Computed values

| Formula | Symmetry | System | Theory | Result |
|---|---|---|---|---|
| AgCl4KZn | P21/m | - | r2SCAN+rVV10 | energy above hull (E_hull) 21 meV per atom; cohesive energy per atom 3.03 eV per atom; mass per unit volume 3.39 g/cc |
| BiBr8RbZn2 | R-3 | - | r2SCAN+rVV10 | V_zz at the Rb nucleus 1.57 ×10²¹ V/m²; η_Q(Rb) 0.00; magnitude of the Rb quadrupole coupling constant 5.08 MHz; position of the highest-frequency peak in the rubidium NQR spectrum 2.54 MHz; V_zz at the Bi nucleus -0.68 ×10²¹ V/m²; η_Q(Bi) 0.00 |
| As2Be2Mg | P-3m1 | - | DFT (r2SCAN) | ratio of bulk modulus to shear modulus 1.56; speed of longitudinal sound waves 6.15 km/s; transverse sound velocity 3.61 km/s; average acoustic velocity 4.01 km/s; Debye temperature 475 K; minimum lattice thermal conductivity 1.2 W/m-K |
| Zn2Ga | Pnma | - | DFT (r2SCAN) | ΔH_f 0.06 eV per atom |
| Ge4IrLa2Ru | Amm2 | - | DFT (r2SCAN) | perceptual lightness L* 73; a* (CIELAB colour) 1; CIELAB yellow-blue coordinate b* 6; chroma (C*_ab) 6 |
| La3Ru | Pnma | - | DFT (r2SCAN) | energy width ΔE of the hyperbolic window 0.00 eV; ⟨ε_2^inter⟩ (800–2500 nm) 47 |
| AgLa4Pd12 | Im-3m | - | DFT (r2SCAN) | per-atom electron population of the occupied Ag(4d) states 9.8; occupied Ag 4d band center relative to the Fermi level -4.80 eV |
| CoGe7Y3 | Amm2 | - | DFT (r2SCAN) | ⟨q_Bader⟩(Y) 1.63 e; ⟨q_Bader⟩(Co) -0.57 e; ⟨q_Bader⟩(Ge) -0.62 e |
| Ba2SnTe5 | Cm | - | r2SCAN+rVV10 | shortest Sn–Te distance 2.80 Å; Te–Te nearest-neighbor distance 2.81 Å; shortest Ba–Te distance 3.62 Å |
| F6K2O3Ta2 | Pnma | - | DFT (r2SCAN) | conduction-band effective mass 2.50 mₑ |
| Pd2PtSn | P4/mmm | - | DFT (r2SCAN) | shear modulus μ 65.9 GPa; Young modulus 177 GPa; Poisson's ratio σ 0.34; mass per unit volume 13.6 g/cc; bulk modulus B 184 GPa; universal anisotropy 0.36 |
| CeNpAsO | P21 | - | r2SCAN+rVV10 | worst-axis resistivity scaling figure of merit ρ_0 × λ 88.1 ×10⁻¹⁶ Ω m²; degree of spin polarization of the current 8 % |
| RbNiIrCl6 | P312 | - | r2SCAN+U+rVV10 | μ_0M_s 0.097 T |
| GaIn2Ti5 | I4/mmm | - | DFT (r2SCAN) | Fermi-level density of states 0.77 per eV per atom |
| Cu2Pd6Ti | C2/m | - | DFT (r2SCAN) | magnitude of the Cu quadrupole coupling constant 11.1 MHz; position of the highest-frequency peak in the copper NQR spectrum 5.61 MHz |
| Ta2WCo9 | P4/mmm | - | DFT (r2SCAN) | bare conduction-electron plasma energy E_p 3.48 eV; minimum principal-axis bare plasma energy ħω_p,min 3.21 eV; position of the lowest plasmon resonance 10.71 eV; solar absorptivity of the opaque material 38 %; daylight transmission at 10 nm thickness 8 %; energy width ΔE of the hyperbolic window 0.00 eV |
| RuTi2V2 | I4/mmm | - | DFT (r2SCAN) | largest spin magnetic moment in an atom-centered sphere 1.52 μ_B |
| Zr3RuAl3Si2 | P-62m | - | DFT (r2SCAN) | bulk modulus B 143 GPa |
| La2Pt3AuSn4 | P-4m2 | 119Sn Mössbauer spectrum | DFT (r2SCAN) | site-averaged isomer shift δ_IS (CaSnO3 or SnO2 reference) 1.61 mm/s |
| InSn5 | P-1 | - | DFT (r2SCAN) | elastic stiffness constant C45 0.8 GPa; elastic stiffness constant C46 0.7 GPa; elastic stiffness constant C56 -5.9 GPa |
| half-Heusler AuMnSb | - | - | DFT (r2SCAN) | reflectance at 450 nm 51 %; reflectance at 550 nm 63 %; reflectance at 633 nm 58 %; reflectance at 650 nm 58 % |
| C2Cr2La2N | C2/m | - | DFT (r2SCAN) | ⟨q_Bader⟩(La) 1.46 e; ⟨q_Bader⟩(Cr) 1.05 e; ⟨q_Bader⟩(C) -1.69 e; ⟨q_Bader⟩(N) -1.65 e |
| Co4Si | I4/m | - | DFT (r2SCAN) | elastic stiffness constant C16 -67.7 GPa |
| Co4Hf5Rh | P4/mmm | - | DFT (r2SCAN) | volume per atom 16.2 Å³ per atom |